{"compound": "ErVO4", "space_group": "I41/amd", "system": "temperature: 300", "method": "r²SCAN+U", "phonon thermal conductivity κ_ph in the direction where it is highest, from the Boltzmann equation with r2SCAN+U at room temperature [W m⁻¹ K⁻¹]": 8.84, "average lattice thermal conductivity of the isotopically pure crystal at room temperature (BTE, r2SCAN+U) [W m⁻¹ K⁻¹]": 7.84, "four-phonon contribution to the total scattering rate of heat-carrying phonons at room temperature (BTE, r2SCAN+U) [%]": 6.0, "Λ_50 (r2SCAN+U phonon BTE, 300 K) [nm]": 31.6, "r2SCAN+U phonon thermal conductivity in the a direction at room temperature from Boltzmann transport theory [W m⁻¹ K⁻¹]": 7.31, "b-axis lattice thermal conductivity κ_l at room temperature from Boltzmann transport theory at the r²SCAN+U level [W m⁻¹ K⁻¹]": 7.31}